Computed values

hydroxylated anatase TiO2(001), with 4.7 terminal OH per nm², reaction O-H* + SiH(NMe2)3 → O-SiH(NMe2)2* + HNMe2 (first ligand exchange), 1.28 nm² cell by rev-vdW-DF2//r2SCAN+rVV10 (remark: r2SCAN+rVV10 missed its lab check on barriers; a barrierless path may exist; a higher saddle may lie on the way; a lower path may exist; the saddle covers only a later part of the step) → energy barrier measured from the start of the path 0.44 eV, transition state energy with respect to the isolated reactants -0.63 eV
hydrogen-terminated germanium (111) with one Ge-H bond per top-layer atom, etch step (*Ge)SiI3 + HCl(g) → *GeH + SiI3Cl(g) (HCl breaking the last Si-Ge back bond), in-plane cell area of 1.25 nm² by r2SCAN+rVV10 (remark: its k-points omit Γ, so the gap may be too wide) → lowest unoccupied energy level of the slab relative to vacuum after the reaction step and removal of any gaseous product -3.20 eV
wurtzite AlN in P63mc, Co on Al's site, charge +1, spin 5/2, about C3v symmetry, nucleus: Al with 4 N at 1.88 to 1.92 Å, 3.13 Å from the atom with the most spin, mean of 6 alike by PBEsol on HSE06 geometries → aluminum-27 nuclear quadrupole coupling eQV_zz/h 3.67 MHz, net unpaired spin inside the atomic Voronoi polyhedron 0.017 electrons
carbon on the nitrogen site near the Al₂O₃/GaN(0001) interface, 1.5 Å from the Al₂O₃/Ga-face GaN(0001) interface (interface 1), on the GaN side by HSE06 (remark: one site in one model; one charge is only metastable; includes a wider rearrangement of the stack; its depth differs with its charge; this method missed its lab check) → trap energy E_T − E_V for the +5/+4 transition, with respect to the GaN valence band -0.45 eV
aqueous conversion of [Zn(C4H13N3)(H2O)3]²⁺ (octahedral, singlet, ligand bound by 3 amine N) to [Zn(C4H13N3)(H2O)2]²⁺ (trigonal bipyramidal, singlet, ligand bound by 3 amine N), balanced by liquid water; ligand, in any protonation state: diethylenetriamine by r2SCAN-D4/SMD//B3LYP-D4 with no outer waters (remark: not checked against measurements) → standard Gibbs energy difference (products − reactants) at 25 °C -9.1 kJ mol⁻¹
reaction Ru(cymene)(chd)* + O* → Ru(cyclo[CH2CHCHCHCHCH])(cymene)* + OH* on Ru(10-15) precovered with 5.9 O per nm², 1.69 nm² cell, chd: 1,3-cyclohexadiene, cymene: p-cymene by r2SCAN+rVV10//rev-vdW-DF2 (remark: the same calculation in rev-vdW-DF2 missed its lab check on clean surfaces' barriers; the barrier may be far too high, as the path may not begin at the reactant's lowest pose; the layer rearranges into a higher form than its reference, and a lower one may exist; the search may have missed a lower arrangement of the layer; the clean surface's cell may differ in width) → ΔE_TS relative to the clean surface (gas-phase reference for both) 3.55 eV
pseudomorphic Al₀.₂₅Ga₀.₇₅N layer on a GaN(0001) substrate, N atom (bonded to 4 Ga at 1.95 to 2.00 Å; 3.1 Å from the defect's centre; 6.2 Å into the GaN from the interface at the N face (000-1) of GaN) at an N vacancy (charge 0; spin moment 1 μB; 6.2 Å into the GaN from the interface at the N face (000-1) of GaN) in a stack by PBEsol ΔSCF on HSE06 geometries (remark: atoms' shifts narrowly missed their lab check; one small model of the interface; the alloy is an ordered stand-in; the mean of any spin-split line) → N 1s BE shift vs. the same atom without the defect 0.00 eV
am-Ga₂O₃, H atom (neighbours Ga at 1.64 Å (which has 5 O), Ga at 2.02 Å (5 O); nearest O at 2.30 and 2.35 Å) at interstitial H (charge -1; as H on metal; nearest metals Ga at 1.6 Å, Ga at 2.0 Å, Ga at 2.7 Å, Ga at 2.9 Å and Ga at 2.9 Å) by LAK on r2SCAN geometries (remark: such values missed their lab check, which had only other elements; a learned potential made the glass; usually not the lowest form at this charge) → electric quadrupole coupling constant C_Q of the ²H nucleus 0.051 MHz, EFG tensor asymmetry 0.34
In-Ga-O in the amorphous phase (In:Ga at. ratio 1:1), Ga atom (with a share of the trapped electrons; neighbours O at 1.90, 1.92 and 1.92 Å; nearest metal Ga at 3.08 Å; 1.56 Å from the defect) at an O vacancy with one H 2.6 Å away (charge -1; as H on metal; the missing O was bonded to 2 In and 1 Ga; the metals nearest to the vacant site are Ga at 1.6 Å, In at 1.9 Å, In at 2.0 Å, Ga at 3.6 Å and In at 3.7 Å) by r2SCAN (remark: not checked against measurements; a learned potential made the glass; metals trap two of the electrons, and in HSE06 such forms are almost never as stable as charge +1; without the cell's charged background, about 0.2 eV higher per unit of positive charge; with the core hole its sign may differ) → initial-state Ga 1s core-level binding energy shift relative to the Ga average in the defect-free film -0.01 eV, initial-state ΔBE(Ga 1s) vs. the same atom without the defect 0.12 eV
gas-phase reaction Ir[MeC(NMe)2](CO)₂ + NH₂ → Ir(CH₃NC(CH₃)NCH₂)(CO)₂ + NH₃, Me-amd: N,N'-dimethylacetamidinate by transition-state theory with Eckart tunneling on ωB97M-V//ωB97X-D3(BJ) (remark: not checked against measurements; overstated, as the saddle lies below the reactants) → log10 of the per-collision reaction probability at 100 °C in the high-pressure limit -4.4, log10 of the per-collision reaction probability at 200 °C in the high-pressure limit -4.6, log10 of the per-collision reaction probability at 300 °C in the high-pressure limit -4.7, log10 of the per-collision reaction probability at 400 °C in the high-pressure limit -4.8
coherent, periodic (111) multilayer of perovskite-phase BaTiO₃ and CaTiO₃, alternating 1 and 1 cation layers, stress-free, SG R3 (No. 146), pseudocubic a ≤ b ≤ c by LDA (remark: the same calculation in r2SCAN+rVV10 missed its lab check; the cell is polar, so this may be a frozen ferroelectric's response) → soft-mode frequency along the a axis 116 cm^-1, frequency of the soft mode polarized along b 116 cm^-1, frequency of the soft mode polarized along c 116 cm^-1, a-axis soft-mode contribution normalized to the a-axis ionic dielectric constant 0.13, ratio of the soft-mode dielectric strength to the ionic permittivity along b 0.13, soft-mode fraction of the ionic dielectric tensor component ε_ion,cc 0.13
In-Ga-Zn oxide (amorphous, 2:3:1 metal atomic ratio), O atom (bonded to 1 Ga and 2 Zn; 3.44 Å from the defect) at an O vacancy (charge 0; the missing O was bonded to 1 In and 2 Ga; nearest metals Ga at 1.6 Å, In at 1.7 Å, Ga at 2.8 Å, Ga at 3.2 Å and Ga at 3.6 Å) by r2SCAN (remark: not checked against measurements; a learned potential made the glass; includes a lasting rearrangement of the glass; with the core hole its sign may differ) → initial-state O 1s core-level binding energy shift relative to the O average in the defect-free film -0.83 eV, initial-state ΔBE(O 1s) vs. the same atom without the defect -0.01 eV
adsorbate-free Co(0001), C atom (in CF; bonded to F, and to 3 Co of the surface) of reacted CF2 (split into CF (on Co) and F (on Co)), 1.19 nm⁻² coverage by PBEsol ΔSCF on r2SCAN+rVV10 geometries (remark: its lab check passed, but had no case like this; other products may be lower) → C 1s BE (vs. E_F, one-point calibration to experiment) 285.15 eV
α-Al2O3 in R-3c, Ge on Al's site next to La on Al's site, charge +2, spin 1/2, about C1 symmetry, nucleus: Ge with 6 O at 1.87 to 1.94 Å, part of the defect, 5.34 Å from the atom with the most spin by HSE06 (remark: the isotropic part lacks core polarization) → ⁷³Ge A-tensor principal component with the smallest absolute value 0.13 MHz, intermediate-magnitude principal value of the ⁷³Ge hyperfine tensor 0.19 MHz, largest-magnitude principal value of the ⁷³Ge hyperfine tensor 0.20 MHz
Hf_Si near the o-phase Hf₀.₅Zr₀.₅O₂(100)/amorphous SiO₂ heterointerface, 2.1 Å into the amorphous SiO2 from interface 2, at a site bonded to 4 O, Fermi level at the VBM of orthorhombic Hf0.5Zr0.5O2, against hcp Hf and Si by HSE06 (remark: one site in one model; includes a wider rearrangement of the stack; not converged with the cell's size; a hybrid's energy for a metal is a doubtful reference; not checked against measurements) → ΔE_f, charge state +1 -2.48 eV, ΔE_f, charge state 0 -0.81 eV
precursor complex for gas-phase protolysis, Hf(N(CH₃)₂)4 + HCOOH → Hf(N(CH₃)₂)3(HCOO) + HN(CH₃)₂, 2S+1 = 1 by ωB97X-D3(BJ) → r_H–N (bond formed during the reaction) 1.63 Å, Mayer bond order of the H–N bond formed in the reaction 0.16
isolated Ag adatom at the B-type step (triangular microfacet) on Ti(0001) by r2SCAN+rVV10 → E(step foot) − E(terrace) -0.358 eV
splitting of Ge(OH)₃-SiH₃ (model cluster for SiGe) at its Ge–Si bond by the OH⁻ anion together with the N(CH₃)₄⁺ cation in aqueous medium, 1 M pre-complexed etchant, +3 explicit H2O, associative route by PBE0-D3(BJ)/SMD//B3LYP-D4 (remark: this method missed its lab check; ωB97M-V's barriers for Ge and SiGe are far above those from measured etch rates) → effective activation Gibbs energy at 25 °C (maximum rise above the lowest preceding minimum, reactants included) 82.6 kJ mol⁻¹, log10 of the per-bond transition state theory rate in s⁻¹ at 25 °C with 1 M preformed etchant complex -1.7
substrate-free Hf₀.₅Zr₀.₅O₂ film with a thickness of 8 cation layers, cut parallel to the (101) plane of the polar Pca21 crystal, both faces modified, each with 3 × (2 F replacing one O) per 37 Å² cell, Hf and Zr occupying alternate planes, polar along c by r2SCAN+rVV10 (remark: not checked against measurements; it may have no barrier to the lower form; only metastable) → vacuum level offset ΔE_vac (positive polar face minus negative polar face) -1.36 eV
antipolar orthorhombic (Pbca) ZrO2 with Lu on 6.25% of the cation sites and compensating vacancies on 1.56% of the O sites, clamped to the polar phase's (111) plane at 0% biaxial strain, in its own lowest orientation, one quasi-random Zr30Lu2O63 cell by r2SCAN+rVV10 → mean atomic charge of Lu from Bader analysis 2.20 e, mean atomic charge of Zr from Bader analysis 2.69 e, mean atomic charge of O from Bader analysis -1.35 e
a single Ag adatom at a close-packed step of V(110) by RPBE (remark: the same calculation in r2SCAN+rVV10 missed its lab check on metal adatoms; the program warned about an electronic state) → energy change on adsorbing a free atom at the step's foot (negative if bound) -2.643 eV
regular Si–Si bond with an extra H near the interface of SiO₂ on Si₀.₅Ge₀.₅(001) at its own relaxed lattice constant, d_int = 0.7 Å (in Si₀.₅Ge₀.₅, from interface #2) by r2SCAN (remark: one site in one model; the passivant doesn't stay bonded at the defect; not checked against measurements) → energy to release H into an interstitial site 8.6 Å into Si₀.₅Ge₀.₅, Fermi level at the Si₀.₅Ge₀.₅ conduction-band minimum 0.31 eV
clean In₂O₃(111) (bixbyite, space group Ia-3), Cl atom (in Cl3Hf; bonded to Hf, and to In of the surface; one of 2 alike) of reacted HfCl4 (split into Cl3Hf (on In and O) and Cl (on In)), 0.56 nm⁻² coverage by PBEsol ΔSCF on r2SCAN+rVV10 geometries (remark: its lab check passed, but had no case like this; other products may be lower) → Cl 2p3/2 binding energy (referenced to the vacuum level of the adsorbate-free surface, calibrated to one measured line) 203.83 eV
aqueous-phase hydrolysis of the Ta-O linkage by water in the TaO(OH)₂-OTaO(OH)₂ cluster representing Ta₂O₅, 3 extra explicit H2O, pure water, hydrolysis reaction by ωB97M-V/SMD//B3LYP-D4 (remark: this method missed its lab check; includes the metal's uptake of water; the metal may hold too few waters; forms with a further bridge, which can be much lower, were left out) → E_el(reactant complex) − E_el(separated reactants) -155.8 kJ mol⁻¹, electronic energy of the transition state relative to the separated reactants (Ta-O breaks and H transfer) -98.4 kJ/mol
a free-standing (100) film of 6 cation layers cut from non-polar orthorhombic (Pbcn) ZrO2, indexed on a 5.0 × 5.6 × 5.2 Å cell, bare by r2SCAN+rVV10 (remark: not checked against measurements; the Pbcn crystal isn't quite a minimum; it may have no barrier to the lower form; only metastable) → average nearest-neighbour bond length in cation plane 1 counted inwards from the surface (mean of upper and lower faces) 2.066 Å, average nearest-neighbour bond length in cation plane 2 counted inwards from the surface (mean of upper and lower faces) 2.147 Å, average nearest-neighbour bond length in cation plane 3 counted inwards from the surface (mean of upper and lower faces) 2.104 Å
Ga on Si's site near the interface of SiO2 on the polar faces of GaN, 1.3 Å into the amorphous SiO2 from interface 2, the N face, (000-1), of GaN against SiO2, at a site bonded to 1 N + 3 O by HISS (remark: one site in one model; involves a charge at which the stack's own anions bond to each other; the same calculation in HSE06 missed its lab check) → effective Hubbard correlation energy U of the defect at charge 0 -1.12 eV
monoclinic ZrO2(010) between TiN(001) electrodes with 5.5 more O per nm², Ti atom (bonded to 1 O at 2.05 Å and 5 N at 2.08 to 2.15 Å; bonded to the added O; 4.2 Å into the electrode from the electrode's other outer plane) at interstitial O (2.4 Å into the electrode from the electrode's outer plane) in a stack by PBEsol ΔSCF on r2SCAN geometries (remark: atoms' shifts narrowly missed their lab check; one small model of the interface; includes a wider rearrangement of the stack; atoms move off their sites) → Fermi-level-referenced Ti 2p3/2 binding energy (calibrated with one measured line) 455.56 eV, Ti 2p core-level shift relative to the mean binding energy inside the defect-free electrode 0.08 eV, initial-state contribution to the Ti 2p core-level shift relative to the mean line position inside the electrode without the defect 0.10 eV, core-hole relaxation part of the Ti 2p chemical shift with respect to the average line inside the electrode in the pristine structure -0.02 eV
monoclinic HfO2 in P21/c, Nb on Hf's site next to interstitial H, charge -1, spin 1/2, about C1 symmetry, nucleus: Nb with 1 H at 1.76 Å and 7 O at 2.08 to 2.32 Å, part of the defect and with the most spin by r2SCAN on HSE06 geometries (remark: transition-metal guests' couplings missed their lab check; much of the isotropic part may be the PAW potential's error; the PAW potential put a test molecule's isotropic part far off; the orbital term is left out, and may be large; in a test radical the isotropic part was over 25% off the all-electron value) → isotropic HFCC of niobium-93 -331 MHz
the first intermediate in the aqueous cleavage of the Si-N bond of Si(NHSiH3)(NH2)2-NH2 (a cluster model of silicon nitride) by H3PO4 with H3O⁺, 3 further explicit waters, etchant at 1 mol/L, its parts already together, associative path; at this point: adduct by ωB97M-V/SMD//B3LYP-D4 → Si-N Wiberg bond order (bond to the leaving group) 0.80, IAO charge on the central Si atom 1.74 e, net atomic charge of the leaving N from IAO population analysis -1.01 e, Si–O Wiberg index for the newly created bond 0.60
vacancy on the Ge site near the interface of HfO₂/SiO₂ on Si₀.₇₅Ge₀.₂₅(001) pseudomorphic to Si, Si₀.₇₅Ge₀.₂₅ side of interface 4 (lower (001) face, against SiO₂), 3.1 Å deep, coordinated by 2 Ge + 2 Si by TASK (remark: one site in one model; not converged with the cell's size; the same calculation in HSE06 missed its lab check) → effective Hubbard correlation energy U of the defect at charge +1 0.31 eV, effective Hubbard correlation energy U of the defect at charge 0 0.44 eV, effective Hubbard correlation energy U of the defect at charge -1 0.36 eV
saturated GaN(10-10) with one Ga–NH₂ bond per topmost Ga and one N–H bond per topmost N, band of the symmetric N-H stretch of weakly hydrogen-bonded NH2 bonded to Ga (2 modes per cell) at the reacting site before the step N-H* + SiMe3(NMe2) → N-SiMe3* + HNMe2, simulation cell of 1.0 nm² by PBEsol (remark: not checked against measurements) → IR intensity per cell with the field normal to the surface 0.0 km/mol
amorphous In-Zn oxide (In:Zn = 5:1), In atom (bonded to 4 O; to 5 O without the defect; 3.29 Å from the defect) at an O vacancy (charge +2; the missing O was bonded to 2 In and 1 Zn; nearest metals Zn at 2.3 Å, In at 2.5 Å, In at 2.9 Å, Zn at 3.2 Å and In at 3.2 Å) by HSE06 on r2SCAN geometries (remark: such values missed their lab check, which had only other elements; a learned potential made the glass) → quadrupole coupling constant C_Q of ¹¹⁵In -228 MHz